Computed values

According to DFT-HSE06, near-interface N_O in an a-HfO<sub>2</sub>/a-InGa<sub>3</sub>Zn<sub>2</sub>O<sub>8</sub> stack (within non-crystalline InGa<sub>3</sub>Zn<sub>2</sub>O<sub>8</sub>, 0.6 Å from interface no. 1) (remark: one site in one model; shallow levels aren't counted; includes a wider rearrangement of the stack; a more oxidized form may be more stable) has a q(E<sub>F</sub> = E<sub>VBM</sub>), a-InGa<sub>3</sub>Zn<sub>2</sub>O<sub>8</sub> of 5 e and a q(E<sub>F</sub> = E<sub>CBM</sub>), a-InGa<sub>3</sub>Zn<sub>2</sub>O<sub>8</sub> of -1 e.